PbO, nanosheet, uniaxial strain ε_xx = +2%, x ∥ shortest lattice vector; PBEsol+SOC; calculated direct band gap: 2.806 eV
1T-PtS2; rev-vdW-DF2; calculated direct band gap: 0.662 eV